Calculated properties

## beta-silicon nitride, (0001) surface plane, 4.4 Å slab
PW91 results
ionization potential: 5.9 eV

## InGa2AlS6 [Cm], sheet, 2 layers
PBE+D3(BJ) results
remark: doubtful
ionization potential: 6.3 eV

## orthorhombic ordered Si0.25Ge0.75 [No. 44], (010) surface plane, 6.5 Å layer with hydrogen surface passivation
optB86b-vdW results
ionization potential: 4.7 eV

## cubic aluminum nitride [No. 216], (110) surface plane, 4.6 Å slab
HSE06@PBE results
ionization potential: 6.1 eV
experimental value: AlN (P63mc): ionisation energy 9.5 eV (air-exposed epitaxial film, unchanged after sputter and anneal, synchrotron ARUPS)